the first transition state in the aqueous oxidation of the Si-Ge bond of Si(OH)2F-GeH3 (a cluster model of SiGe) by HO2⁻, 3 further explicit waters, etchant at 1 mol/L, multistep oxidation; at this point: Si-O forms; ωB97M-V/SMD//B3LYP-D4 (remark: the vibrations don't confirm a saddle); Si-Ge Wiberg bond order (bond to the leaving group) 0.88; intrinsic atomic orbital charge on the central Si 1.63 e; intrinsic atomic orbital charge on the leaving Ge 0.12 e; Si-O Wiberg bond order (forming bond) 0.04